First-principles data

When Ca2IrRhZn4 in Amm2, No. 38 is calculated with r²SCAN (remark: doubtful: the cell and its end members may not have kept one structure), the alloy formation enthalpy from the Cmcm parent compounds CaRhZn2 and CaIrZn2 is -1.188 meV atom⁻¹.